DFT results

1. ordered Cd₀.₅Mg₀.₅S₀.₂₅Se₀.₇₅ in No. 156: r2SCAN0 calculated smallest direct gap 3.281 eV
2. Pb4Sb6S13 in P1, at 0.5 GPa: HSE06 hybrid DFT calculated smallest direct gap 1.568 eV
3. TaPbNO₂ in No. 123: LDA (VWN) calculated smallest direct gap 0.562 eV
4. SnCdRb₂Te₄ in No. 121: HSE06 hybrid DFT calculated smallest direct gap 1.974 eV, hole mass (harmonic mean over directions) 0.736 m_e